Simulation summary

HfZrO4 (space group #7), gallium–gallium complex (Ga_Hf–Ga_Hf), polar orthorhombic phase, Hf and Zr in alternate (001) planes, charge -1, spin 1/2, about C1 symmetry, nucleus: O with 1 Ga at 1.90 Å and 1 Zr at 2.19 Å, with the most spin / r²SCAN on HSE06 geometries (remark: this charge is never the stable one; in a test radical the isotropic part was over 25% off the all-electron value) / isotropic ¹⁷O HFCC: -85.4 MHz / A_dip(¹⁷O) (A∥ = A_iso + 2A_dip): -103 MHz
monoclinic HfO2 (space group #14), carbon–magnesium complex (C_O–Mg_Hf), charge 0, spin 1, on the O site with 3 Hf at a mean 2.08 Å, about C1 symmetry, nucleus: O with 3 Hf at 2.13 to 2.18 Å and 1 Mg at 2.29 Å, 2.68 Å from the atom with the most spin / HSE06 (remark: the ground state is unsure) / isotropic ¹⁷O HFCC: -11.3 MHz / A_dip(¹⁷O) (A∥ = A_iso + 2A_dip): -2.70 MHz / eQV_zz/h at the ¹⁷O nucleus: 0.97 MHz / EFG asymmetry (Vxx − Vyy)/Vzz: 0.87 / Voronoi spin population of the atom: 0.042 electrons / s-orbital spin population in the atom's PAW sphere: 0.003 electrons
monoclinic ZrO2, gallium–nitrogen complex (Ga_Zr–N_O), charge +3, spin 1/2, on the O site with 3 Zr at a mean 2.09 Å, about C1 symmetry, nucleus: O with 1 N at 1.29 Å and 2 Zr at 2.18 to 2.43 Å, 1.29 Å from the atom with the most spin / DD-PBE0 on HSE06 geometries / isotropic ¹⁷O HFCC: -21.5 MHz / A_dip(¹⁷O) (A∥ = A_iso + 2A_dip): -43.2 MHz / eQV_zz/h at the ¹⁷O nucleus: -11.5 MHz / Voronoi spin population of the atom: 0.244 electrons
alpha-Al2O3, rhenium at the aluminum position, charge -1, spin 1/2, about C1 symmetry, nucleus: O with 3 Al at 1.81 to 2.01 Å and 1 Re at 2.08 Å, 2.08 Å from the atom with the most spin / PBEsol on HSE06 geometries / isotropic ¹⁷O HFCC: -6.04 MHz / A_dip(¹⁷O) (A∥ = A_iso + 2A_dip): -6.80 MHz / eQV_zz/h at the ¹⁷O nucleus: 1.97 MHz / Voronoi spin population of the atom: 0.054 electrons
cubic Y2O3 (space group #206), zinc at the yttrium position, charge -2, spin 1/2, on the Y site with 6 O at a mean 2.28 Å, about C1 symmetry, nucleus: O with 1 Zn at 2.07 Å and 3 Y at 2.23 to 2.30 Å, 2.07 Å from the atom with the most spin / DD-PBE0 on HSE06 geometries (remark: this charge is never the stable one) / isotropic ¹⁷O HFCC: -65.1 MHz / A_dip(¹⁷O) (A∥ = A_iso + 2A_dip): -10.8 MHz / eQV_zz/h at the ¹⁷O nucleus: -3.01 MHz / Voronoi spin population of the atom: 0.080 electrons
MgO (space group #225), fluorine–titanium complex (F_O–Ti_Mg), charge 0, spin 3/2, about Cs symmetry, nucleus: O with 6 Mg at 2.09 to 2.14 Å, 4.58 Å from the atom with the most spin, mean of 2 alike / r²SCAN on HSE06 geometries (remark: in a test radical the isotropic part was over 25% off the all-electron value) / isotropic ¹⁷O HFCC: -1.98 MHz / A_dip(¹⁷O) (A∥ = A_iso + 2A_dip): -0.16 MHz
low quartz (SiO2), gallium–sulfur complex (Ga_Si–S_O), charge 0, spin 1/2, about C1 symmetry, nucleus: O with 2 Si at 1.62 Å, 3.35 Å from the atom with the most spin / HSE06 / isotropic ¹⁷O HFCC: -4.86 MHz / A_dip(¹⁷O) (A∥ = A_iso + 2A_dip): -1.51 MHz / eQV_zz/h at the ¹⁷O nucleus: -5.33 MHz / EFG asymmetry (Vxx − Vyy)/Vzz: 0.32 / Voronoi spin population of the atom: 0.012 electrons / s-orbital spin population in the atom's PAW sphere: 0.001 electrons
monoclinic Ga2O3, iron–hydrogen complex (Fe_Ga–H_i), charge 0, spin 2, on the Ga site with 6 O at a mean 2.00 Å, about C1 symmetry, nucleus: O with 2 Ga at 1.81 to 1.82 Å and 1 Fe at 1.99 Å, 1.99 Å from the atom with the most spin / DD-PBE0 on HSE06 geometries / isotropic ¹⁷O HFCC: -12.3 MHz / A_dip(¹⁷O) (A∥ = A_iso + 2A_dip): -1.06 MHz / eQV_zz/h at the ¹⁷O nucleus: 5.95 MHz / Voronoi spin population of the atom: 0.060 electrons